compound & space group & theory & effective mass of holes in the a–b plane [m0] & c-axis hole mass mh,c [m0] \\
\hline
rhombohedral Na3LiAg4Cl8 & R-3m, rhombohedral & DFT-r2SCAN & 3.6 & 2.0 \\